H-transfer step from adsorbed CH3C(CH)C(CH2)CH3 to the Ru(10-11) surface, CH3C(CH)C(CH2)CH3* → CH3C(CH)C(CH)CH3* + H*
functional: rev-vdW-DF2
C-H distance in the transition state (breaking bond): 1.56 Å
magnitude of the transition state's imaginary frequency (rigid slab): 826 cm-1
net Bader charge on the adsorbate in the transition state: -0.68 e
zero-point correction to the forward barrier: -0.09 eV